DFT results

r²SCAN run on (1 0 5)-oriented RhYGe₂ surface in Immm, No. 71 finished: work function = 4.12 eV
r²SCAN+rVV10 run on Bi24RuAs7S48 in P1 finished: density = 5.90 g/cm³, energy above competing phases = 66 meV/atom, cohesive energy = 3.30 eV/atom
r²SCAN run on Pd₅Co₆ in P1̄, No. 2 finished: elongation of the equilibrium shape = 1.057, flatness of the equilibrium shape = 1.04, share of the equilibrium shape on its main form of face = 15 %, mean surface energy of the equilibrium shape = 1.90 J/m², formation energy of a 5 nm particle = 0.251 eV per atom
r²SCAN run on HgCu₂SiTe₃Se in Cm, No. 8 finished: density = 6.38 g/cm³, energy above competing phases = 26 meV/atom, cohesive energy = 2.97 eV/atom
r²SCAN+rVV10 run on Sc₃Sb₂Te in Immm, No. 71, P at an interstitial site finished: binding energy of one added P atom = -1.78 eV, volume that one added P atom takes up = 26.3 Å³, change of the cell's net moment with one P atom added = 0.00 μB
r²SCAN+rVV10 run on ThSiSe in I4/mmm finished: density = 8.01 g/cm³, energy above competing phases = 16 meV/atom, cohesive energy = 5.99 eV/atom, states at Fermi level = 0.14 per eV per atom [lab value: ThSiSe (tetragonal, P4/nmm): density = 7.99 g/cm³ (X-ray density)]
HSEsol run on Hg₂CuBSe₄ in I4̄, No. 82 finished: net magnetic moment = 0.00 μB per atom
r²SCAN run on In₃₁NbP₃₂ in P4̄3m, No. 215 finished: shear modulus = 34 GPa, Young's modulus = 87 GPa
r²SCAN run on (101̄0)-oriented Zr₄O surface in R3̄, No. 148 finished: work function = 3.06 eV
the study of doping limits (r²SCAN+rVV10, against HSE06's band edges) run on Zn₃Rb₂S₄ in Ibam, No. 72 finished: n-type doping limit below the conduction-band bottom = 0.84 eV, p-type doping limit above the valence-band top = 0.51 eV
r²SCAN run on CrOF in Pmmn, No. 59 finished: shear modulus = 52 GPa, Young's modulus = 123 GPa
r²SCAN run on Ca₂₆PbO₅₄ in I4/mmm, No. 139 finished: density = 3.58 g/cm³, energy above competing phases = 107 meV/atom, cohesive energy = 4.62 eV/atom
RPBE run on (1 1 1)-oriented AlFe₂B₂ surface in Cmmm, No. 65 finished: adsorption energy of H by RPBE = -0.34 eV, adsorption energy of OH by RPBE = -0.39 eV, adsorption energy of H less that of OH by RPBE = 0.04 eV
r²SCAN+rVV10 run on Bi₄GeTe₆S in P3̄m1, No. 164 finished: net magnetic moment = 0.00 μB per atom
an optimally tuned hybrid (PBE-based) run on Cu2ZnIn2S5 in Cm finished: tuned share of exact exchange at short range = 26.5 %, spread of the Wannier function that it's tuned on = 0.63 Å²
r²SCAN run on ZrPdAs in Pmmn, (001) surface finished: work function = 3.87 eV